Simulation summary

- low-density non-crystalline InGaZnO4 (mass density 4.75 g/cm³), O atom (bonded to 1 In, 1 Ga and 1 Zn at 1.89 to 2.04 Å), defect-free, melt-quenched sample 7: r2SCAN with semicore states (remark: such values missed their lab check; a learned potential made the glass; the sign means little, as η is near 1) quadrupole coupling C_Q of ¹⁷O -3.84 MHz